r2SCAN meta-GGA run on tetragonal RhPdY2 [P4/mmm, tetragonal] (remark: doubtful) finished: in-plane Drude plasma frequency = 5.359 eV
DFT (PBEsol) run on rhombohedral SnSc2C [R-3m, rhombohedral] (remark: doubtful) finished: in-plane Drude plasma frequency = 5.560 eV, free-carrier plasma energy in the c direction = 2.009 eV, product of resistivity and electron mean free path along the c direction = 45.32 10⁻¹⁶ Ω m²
r2SCAN meta-GGA run on TaIrRhIn [I-4m2], on the lattice of ZrIrRhIn (remark: doubtful) finished: in-plane Drude plasma frequency = 2.324 eV
r2SCAN meta-GGA run on hexagonal HfGe [P63/mmc, hexagonal] (remark: doubtful) finished: in-plane Drude plasma frequency = 2.470 eV
DFT (PBEsol) run on trigonal V5Nb [P-3m1, trigonal] (remark: doubtful) finished: in-plane Drude plasma frequency = 5.809 eV